First-principles data

TiNiGe2 (P4/nmm), (100) surface, 5.5 Å film; r²SCAN; work function: 4.57 eV
Rh2NiGe (Fm-3m), (110) surface, 6.2 Å film; vdW-DF-C09; work function: 4.86 eV
Ti3WAl2C2 (P3m1), (11-20) surface, 6.0 Å film; r²SCAN+SOC; work function: 3.49 eV
Sc2TiZn3 (#123), (110)-oriented surface, 9.1 Å thick layer; GGA-PBEsol; work function: 3.93 eV
AuZn5 (#11), (001)-oriented surface, 11.3 Å thick layer; HSE; work function: 4.50 eV
ZrTiCoPd, (110) film, about 8 Å thick (on the ordered crystal's own axes), with Ir for the outermost Co; GGA-PBEsol; work function: 4.06 eV
FeNi4Al (#12), (100)-oriented surface, 11.4 Å thick layer; GGA-PBEsol; work function: 4.65 eV
Sc2Co3Al, thin (10-10)-oriented layer, thickness: approx. 9 Å, indexing: ordered cell, substitution: Ni for outermost Co; HSE12s (remark: doubtful); work function: 3.17 eV
TaNb2Mo3 (#65), (010)-oriented surface, 4.6 Å thick layer; HSE; work function: 4.64 eV
Sc2Ru3Al (#65), (100)-oriented surface, 6.5 Å thick layer; GGA-PBEsol; work function: 4.42 eV
MgY3Pd2CuAl2 (Amm2), (110) surface, 7.5 Å film; GGA-PBEsol; work function: 3.34 eV
Nb2GaC (R-3m), (11-20) surface, 6.2 Å film; GGA-PBEsol; work function: 3.69 eV
PuSi (plutonium monosilicide) (#62), (001)-oriented surface, 5.6 Å thick layer; PBEsol+SOC; work function: 3.46 eV
WReSe3S, 2D sheet; r²SCAN (remark: doubtful); work function: 4.11 eV
Mg4AgGa5 (P4/mmm), (110) surface, 8.4 Å film; r²SCAN+SOC; work function: 3.92 eV
CaCu2GaGe (Imm2), (010) surface, 12.2 Å film; r²SCAN; work function: 3.70 eV